{"formula": "RbKPtC2", "sg": "P3m1", "xc": "GGA-PBEsol", "stiffness matrix element C33 [GPa]": 346.8, "stiffness matrix element C44 [GPa]": 5.53, "νH": 0.308}
{"formula": "Pd2Ag2Zn", "sg": "I4/mmm, no. 139", "xc": "HSE", "stiffness matrix element C33 [GPa]": 139.8, "stiffness matrix element C44 [GPa]": 64.08, "νH": 0.333, "longitudinal sound velocity vl (polycrystalline) [km/s]": 4.101, "isotropic aggregate VS [km/s]": 2.050, "Debye temperature (elastic) [K]": 273.4}
{"formula": "MoCu3Zn2", "sg": "P4/mmm, no. 123", "xc": "GGA-PBEsol", "stiffness matrix element C33 [GPa]": 196.3, "stiffness matrix element C44 [GPa]": 101.1, "direction-averaged Drude plasma frequency [eV]": 6.913, "unscreened plasma energy in the basal plane [eV]": 7.619, "intraband plasma frequency ωp (E ∥ c) [eV]": 5.221, "direction-averaged resistivity scaling figure of merit (ρ0λ) [10⁻¹⁶ Ω m²]": 7.945}
{"formula": "Rh2Pd3", "sg": "I4/mmm", "xc": "GGA-PBEsol", "stiffness matrix element C33 [GPa]": 310.9, "stiffness matrix element C44 [GPa]": 123.5, "νH": 0.325, "longitudinal sound velocity vl (polycrystalline) [km/s]": 5.423, "isotropic aggregate VS [km/s]": 2.763, "Debye temperature (elastic) [K]": 381.3}
{"formula": "Ti3NbCN3", "sg": "R3m", "xc": "GGA-PBEsol", "stiffness matrix element C33 [GPa]": 524.0, "stiffness matrix element C44 [GPa]": 221.9, "νH": 0.229, "longitudinal sound velocity vl (polycrystalline) [km/s]": 9.552, "isotropic aggregate VS [km/s]": 5.667, "Debye temperature (elastic) [K]": 874.4}
{"formula": "La2Al2Te", "sg": "R-3m, no. 166", "xc": "GGA-PBEsol", "stiffness matrix element C33 [GPa]": 82.26, "stiffness matrix element C44 [GPa]": 54.28, "νH": 0.232, "longitudinal sound velocity vl (polycrystalline) [km/s]": 4.661, "isotropic aggregate VS [km/s]": 2.755, "Debye temperature (elastic) [K]": 299.9}
{"formula": "LaYAl2", "sg": "P4/mmm", "xc": "HISS", "stiffness matrix element C33 [GPa]": 96.51, "stiffness matrix element C44 [GPa]": 66.63, "νH": 0.215}
{"formula": "Ti3Ni2Ga", "sg": "P4/mmm, no. 123", "xc": "GGA-PBEsol", "stiffness matrix element C33 [GPa]": 207.9, "stiffness matrix element C44 [GPa]": 62.56, "direction-averaged Drude plasma frequency [eV]": 4.031, "unscreened plasma energy in the basal plane [eV]": 4.273, "intraband plasma frequency ωp (E ∥ c) [eV]": 3.497, "direction-averaged resistivity scaling figure of merit (ρ0λ) [10⁻¹⁶ Ω m²]": 9.388}
{"formula": "ZnGa2HfN4", "sg": "I-42m", "xc": "GGA-PBEsol", "stiffness matrix element C33 [GPa]": 252.9, "stiffness matrix element C44 [GPa]": 86.56, "νH": 0.327, "longitudinal sound velocity vl (polycrystalline) [km/s]": 5.933, "isotropic aggregate VS [km/s]": 3.011, "Debye temperature (elastic) [K]": 435.3}
{"formula": "LaSiAl3", "sg": "I4mm", "xc": "GGA-PBEsol", "stiffness matrix element C33 [GPa]": 137.7, "stiffness matrix element C44 [GPa]": 28.81, "direction-averaged Drude plasma frequency [eV]": 4.678, "unscreened plasma energy in the basal plane [eV]": 4.345, "intraband plasma frequency ωp (E ∥ c) [eV]": 5.282, "direction-averaged resistivity scaling figure of merit (ρ0λ) [10⁻¹⁶ Ω m²]": 14.44}
{"formula": "GaAl2P2Sb", "sg": "I-4m2", "xc": "GGA-PBEsol", "stiffness matrix element C33 [GPa]": 110.3, "stiffness matrix element C44 [GPa]": 47.99, "νH": 0.270, "estimated Vickers hardness (empirical correlation) [GPa]": 5.923, "longitudinal sound velocity vl (polycrystalline) [km/s]": 5.804, "isotropic aggregate VS [km/s]": 3.259}
{"formula": "Ta2V3Co", "sg": "R-3m, no. 166", "xc": "HSE", "stiffness matrix element C33 [GPa]": 401.3, "stiffness matrix element C44 [GPa]": 80.78, "νH": 0.343, "longitudinal sound velocity vl (polycrystalline) [km/s]": 5.547, "isotropic aggregate VS [km/s]": 2.709, "Debye temperature (elastic) [K]": 374.8}
{"formula": "Y2NiZnC", "sg": "P4/mmm", "xc": "HSE", "stiffness matrix element C33 [GPa]": 212.0, "stiffness matrix element C44 [GPa]": 44.12, "νH": 0.317, "longitudinal sound velocity vl (polycrystalline) [km/s]": 5.234, "isotropic aggregate VS [km/s]": 2.708, "Debye temperature (elastic) [K]": 343.6}
{"formula": "ZrCuSn", "sg": "P-6m2, no. 187", "xc": "HSE", "stiffness matrix element C33 [GPa]": 171.8, "stiffness matrix element C44 [GPa]": 75.83, "maximum zone-centre vibrational frequency of the computational cell [cm-1]": 218.4, "νH": 0.253, "longitudinal sound velocity vl (polycrystalline) [km/s]": 5.071, "isotropic aggregate VS [km/s]": 2.914}
{"formula": "NaSrSCl", "sg": "R3m, no. 160", "xc": "GGA-PBEsol", "stiffness matrix element C33 [GPa]": 34.99, "stiffness matrix element C44 [GPa]": 11.65, "νH": 0.273, "longitudinal sound velocity vl (polycrystalline) [km/s]": 4.050, "isotropic aggregate VS [km/s]": 2.264, "Debye temperature (elastic) [K]": 254.7}
{"formula": "Ba2IrAuN", "sg": "P4/mmm, no. 123", "xc": "GGA-PBEsol", "stiffness matrix element C33 [GPa]": 334.6, "stiffness matrix element C44 [GPa]": 19.08, "νH": 0.303, "longitudinal sound velocity vl (polycrystalline) [km/s]": 3.556, "isotropic aggregate VS [km/s]": 1.891, "Debye temperature (elastic) [K]": 217.7}
{"formula": "LaScP", "sg": "I4/mmm, no. 139", "xc": "GGA-PBEsol", "stiffness matrix element C33 [GPa]": 123.2, "stiffness matrix element C44 [GPa]": 23.23, "νH": 0.321, "longitudinal sound velocity vl (polycrystalline) [km/s]": 4.679, "isotropic aggregate VS [km/s]": 2.401, "Debye temperature (elastic) [K]": 283.2}
{"formula": "SrCaNI", "sg": "P6_3mc, no. 186", "xc": "GGA-PBEsol", "stiffness matrix element C33 [GPa]": 92.69, "stiffness matrix element C44 [GPa]": 27.50, "νH": 0.248, "longitudinal sound velocity vl (polycrystalline) [km/s]": 4.462, "isotropic aggregate VS [km/s]": 2.584, "Debye temperature (elastic) [K]": 295.8}
{"formula": "YAuZnAl2", "sg": "I4mm, no. 107", "xc": "GGA-PBEsol", "stiffness matrix element C33 [GPa]": 148.1, "stiffness matrix element C44 [GPa]": 53.30, "νH": 0.304, "longitudinal sound velocity vl (polycrystalline) [km/s]": 4.714, "isotropic aggregate VS [km/s]": 2.503, "Debye temperature (elastic) [K]": 314.2}
{"formula": "CsRbHg2Bi2", "sg": "P4mm", "xc": "GGA-PBEsol", "stiffness matrix element C33 [GPa]": 21.47, "stiffness matrix element C44 [GPa]": 4.36, "νH": 0.315, "longitudinal sound velocity vl (polycrystalline) [km/s]": 1.757, "isotropic aggregate VS [km/s]": 0.913, "Debye temperature (elastic) [K]": 90.95}
{"formula": "CsBeP", "sg": "P-6m2, no. 187", "xc": "GGA-PBEsol", "stiffness matrix element C33 [GPa]": 93.31, "stiffness matrix element C44 [GPa]": 19.08, "νH": 0.214, "longitudinal sound velocity vl (polycrystalline) [km/s]": 4.634, "isotropic aggregate VS [km/s]": 2.795, "Debye temperature (elastic) [K]": 321.9}
{"formula": "CaVB4", "sg": "P6/mmm, no. 191", "xc": "GGA-PBEsol", "stiffness matrix element C33 [GPa]": 369.6, "stiffness matrix element C44 [GPa]": 166.6, "direction-averaged Drude plasma frequency [eV]": 4.095, "unscreened plasma energy in the basal plane [eV]": 4.562, "intraband plasma frequency ωp (E ∥ c) [eV]": 2.944, "direction-averaged resistivity scaling figure of merit (ρ0λ) [10⁻¹⁶ Ω m²]": 11.99}
{"formula": "Sr2GaAl", "sg": "R3m, no. 160", "xc": "r²SCAN+D3(BJ)", "stiffness matrix element C33 [GPa]": 43.40, "stiffness matrix element C44 [GPa]": 6.81, "νH": 0.245, "longitudinal sound velocity vl (polycrystalline) [km/s]": 3.878, "isotropic aggregate VS [km/s]": 2.254, "Debye temperature (elastic) [K]": 228.1}
{"formula": "La2CaAl", "sg": "P4mm, no. 99", "xc": "HSE", "stiffness matrix element C33 [GPa]": 47.19, "stiffness matrix element C44 [GPa]": 25.61, "νH": 0.213, "longitudinal sound velocity vl (polycrystalline) [km/s]": 3.677, "isotropic aggregate VS [km/s]": 2.219, "Debye temperature (elastic) [K]": 226.3}
{"formula": "Sr2YAgF8", "sg": "I4/mmm", "xc": "GGA-PBEsol", "stiffness matrix element C33 [GPa]": 138.9, "stiffness matrix element C44 [GPa]": 26.91, "νH": 0.335, "longitudinal sound velocity vl (polycrystalline) [km/s]": 4.903, "isotropic aggregate VS [km/s]": 2.443, "Debye temperature (elastic) [K]": 331.1}
{"formula": "SrCo2Sn2", "sg": "I4/mmm, no. 139", "xc": "GGA-PBEsol", "stiffness matrix element C33 [GPa]": 110.3, "stiffness matrix element C44 [GPa]": 38.59, "νH": 0.307, "longitudinal sound velocity vl (polycrystalline) [km/s]": 4.160, "isotropic aggregate VS [km/s]": 2.196, "Debye temperature (elastic) [K]": 267.5}
{"formula": "ScZrZnCd", "sg": "I4/mmm, no. 139", "xc": "GGA-PBEsol", "stiffness matrix element C33 [GPa]": 111.9, "stiffness matrix element C44 [GPa]": 71.70, "νH": 0.331, "longitudinal sound velocity vl (polycrystalline) [km/s]": 4.582, "isotropic aggregate VS [km/s]": 2.301, "Debye temperature (elastic) [K]": 285.6}
{"formula": "SnIn4Te7", "sg": "P-3m1, no. 164", "xc": "rVV10", "stiffness matrix element C33 [GPa]": 39.35, "stiffness matrix element C44 [GPa]": 8.07, "νH": 0.357}
{"formula": "Hf6N2O", "sg": "P-31m, no. 162", "xc": "GGA-PBEsol", "stiffness matrix element C33 [GPa]": 364.4, "stiffness matrix element C44 [GPa]": 100.7, "νH": 0.251, "longitudinal sound velocity vl (polycrystalline) [km/s]": 5.022, "isotropic aggregate VS [km/s]": 2.895, "Debye temperature (elastic) [K]": 386.6}
{"formula": "Ni2CuAl4", "sg": "I4/mmm, no. 139", "xc": "HSE", "stiffness matrix element C33 [GPa]": 205.1, "stiffness matrix element C44 [GPa]": 88.85, "νH": 0.275, "longitudinal sound velocity vl (polycrystalline) [km/s]": 6.740, "isotropic aggregate VS [km/s]": 3.757, "Debye temperature (elastic) [K]": 522.5}
{"formula": "RbBaSb", "sg": "P6_3/mmc, no. 194", "xc": "GGA-PBEsol", "stiffness matrix element C33 [GPa]": 41.90, "stiffness matrix element C44 [GPa]": 17.43, "νH": 0.234, "longitudinal sound velocity vl (polycrystalline) [km/s]": 3.015, "isotropic aggregate VS [km/s]": 1.777, "Debye temperature (elastic) [K]": 173.3}
{"formula": "Pt2Cu3", "sg": "R-3m, no. 166", "xc": "HSE", "stiffness matrix element C33 [GPa]": 278.3, "stiffness matrix element C44 [GPa]": 48.08, "νH": 0.325, "longitudinal sound velocity vl (polycrystalline) [km/s]": 4.474, "isotropic aggregate VS [km/s]": 2.278, "Debye temperature (elastic) [K]": 319.7}